At the revPBE+D3 level, GaMo4S8 (F-43m) shows a spin contribution to the Mo magnetic moment of 0.15 Bohr magnetons.
According to DFT-LDA, Ge₃Mo₅ (P6₃/mcm) has a spin contribution to the Mo magnetic moment of 0.00 Bohr magnetons.
According to r²SCAN, monoclinic MoO₂ (P2₁/c) has a spin contribution to the Mo magnetic moment of 0.00 Bohr magnetons.
At the HSE06+D3 level, Mo₃Sb₇ (Im3̄m) shows a spin contribution to the Mo magnetic moment of 0.00 Bohr magnetons.
At the r²SCAN level, MoBr3 (Pmmn) shows a spin contribution to the Mo magnetic moment of 1.93 Bohr magnetons.
According to MS2, potassium red bronze (KMo₃O₉) has a spin contribution to the Mo magnetic moment of 0.00 Bohr magnetons.
According to rVV10, MoI2 (Cmce) has a spin contribution to the Mo magnetic moment of 0.00 Bohr magnetons.
According to BEEF-vdW, F₅Mo (C2/m) has a spin contribution to the Mo magnetic moment of 0.47 Bohr magnetons.
At the revPBE+D3 level, Mo₂S₃ (P2₁/m) shows a spin contribution to the Mo magnetic moment of 0.00 Bohr magnetons.
According to r²SCAN+rVV10, beta-Mo₂N has a spin contribution to the Mo magnetic moment of 0.00 Bohr magnetons.
According to r²SCAN+U+rVV10, Cl₂MoO (C2/m) has a spin contribution to the Mo magnetic moment of 1.09 Bohr magnetons.
According to revPBE+D3, δ-MoN (P63mc) has a spin contribution to the Mo magnetic moment of 0.00 Bohr magnetons.